DFT results

According to HSE06, InGa6P7 (I-4m2) has a theoretical electronic band gap of 2.24 eV.
At the PBEsol level, Ga3Al3P4As2 (P3m1) shows a volume per atom of 21.1 A^3/atom.
At the PBEsol level, Ba3FeTa2O9 (P-3m1) shows a density of states within about 0.4 eV of the Fermi energy of 0.198 states/eV per atom, a spin polarization near the Fermi level of -99.96 %, an arithmetic mean of the Voigt and Reuss shear moduli of 78.66 GPa, a Young's modulus (Voigt–Reuss–Hill average) of 202.0 GPa, an elastic constant C11 of 268.2 GPa and an elastic constant C12 of 103.3 GPa.
At the r2SCAN level, Zr2Co2Ni (Immm) (-0.8% isotropic strain within the (001) plane) shows a density of states within about 0.2 eV of the Fermi energy of 1.099 states/eV per atom, a total energy per atom referenced to zero strain of 1.156 meV atom⁻¹ and a mean in-plane stress (negative in compression) of -1.600 GPa.
At the PBEsol level, B1 zinc oxide shows a theoretical minimum vertical band gap of 2.322 eV. In the lab, ZnO (hexagonal, P63mc) shows a band gap of 3.3 eV.
At the PET-OMat-S (machine-learned potential) level, Ti3Nb (Pmmn) shows a volume per atom of 17.5 A^3/atom.
At the r2SCAN+D3(BJ) level, NbMo2S4Se2 (P3m1) shows a unit-cell edge length a of 3.259 Å, a unit cell dimension c of 19.27 Å, a density ρ of 5.351 g/cc and an average nearest-neighbor distance of 2.467 Å.
According to PBEsol, Ga4Al3N3As4 (Imm2) has a volume per atom of 16.9 A^3/atom.